DFT results

formula; space group; system; functional; isotropic hyperfine coupling constant for ⁹Be [MHz]; ⁹Be anisotropic hyperfine parameter b (A∥ = a + 2b) [MHz]; ⁹Be nuclear quadrupolar coupling constant C_Q [MHz]; net unpaired spin inside the atomic Voronoi polyhedron [electrons]
C; Fd-3m; Be on a lattice site, charge 0, spin 1, about Cs symmetry, nucleus: Be with 4 C at 1.61 to 1.74 Å, part of the defect, 1.74 Å from the atom with the most spin; r2SCAN on HSE06 geometries; 2.98; 1.58; -1.59; 0.194